Calculated properties

[DFT (r2SCAN)] ScTiN2 (space group R-3m): formation enthalpy = -2.07 eV/atom
[r2SCAN+rVV10] rhombohedral Y3Au3BiSb3 (space group R3c, rhombohedral): theoretical density = 9.77 g/cc, signed distance to the hull of all other phases (positive above) = 6 meV per atom, cohesive energy per atom = 4.44 eV/atom